formula, space group, method, remark, onset of direct absorption at 1 per μm [eV], calculated onset above band gap [eV], onset of direct absorption at 10 per μm [eV], direct absorption at 589 nm [per μm], efficiency of an ideal solar cell 0.5 μm thick by direct absorption [%]
C10H14Cl4N4Zn, "C2/c, #15", r2SCAN+rVV10 shifted to the HSE06 gap, -, 4.13, 0.13, 4.21, 0.00, 0.0
barium strontium chromium oxide BaSrCr2O8, "R-3, #148", r2SCAN shifted to the HSE06 gap, -, 4.61, 0.01, 4.63, 0.00, 0.0
dirubidium tungstate, "C2/m, #12", r2SCAN shifted to the HSE06 gap, -, 6.70, 0.52, 6.82, 0.00, 0.0
SrSn(AsO4)2, "C2/m, #12", r2SCAN shifted to the HSE06 gap, -, 5.00, 0.37, 6.11, 0.00, 0.0
N2S3O, "Cc, #9", r2SCAN+rVV10 shifted to the HSE06 gap, -, 3.15, 0.10, 3.16, 0.00, 3.0
C13H18Cl2FeN4O, "P1, #1", r2SCAN+rVV10 shifted to the HSE06 gap, -, 3.72, 0.66, 5.00, 0.00, 0.8
Pr2Si2O7, P21/c, r2SCAN shifted to the HSE06 gap, 4f levels left out, 7.04, 0.20, 7.45, 0.00, 0.0
nickel titanium oxide Ni15Ti4O24, "P-3m1, #164", r2SCAN+U shifted to the HSE06 gap, -, 3.06, 0.27, 3.76, 0.00, 3.7
Sr2ZrO4, Pbam, r2SCAN shifted to the HSE06 gap, -, 5.44, 0.33, 6.07, 0.00, 0.0
lithium strontium manganese chloride Li2SrMnCl6, "R3, #146", r2SCAN+U shifted to the HSE06 gap, -, 6.42, 0.59, 6.57, 0.00, 0.0
ZrGe2O6, "C2/c, #15", r2SCAN shifted to the HSE06 gap, -, 6.32, 0.26, 6.58, 0.00, 0.0
AlHI, "P-1, #2", r2SCAN+rVV10 shifted to the HSE06 gap, -, 3.30, 0.39, 3.71, 0.00, 1.9
RbNaGeF6, "P312, #149", r2SCAN shifted to the HSE06 gap, -, 9.03, 0.54, 9.37, 0.00, 0.0
sodium manganese indium oxide Na3MnIn3O8, "R-3m, #166", r2SCAN+U shifted to the HSE06 gap, -, 4.05, 0.33, 4.26, 0.00, 0.0
BT2, "C2, #5", r2SCAN shifted to the HSE06 gap, -, 4.44, 0.76, 4.82, 0.00, 0.0
C8H9N3, "P2_1/c, #14", r2SCAN+rVV10 shifted to the HSE06 gap, -, 3.82, 0.01, 3.85, 0.00, 0.2